First-principles data

According to PBE, ordered Mg0.5Zn0.5Te in Cm, #8 has a mean atomic volume of 31.8 Å³/atom.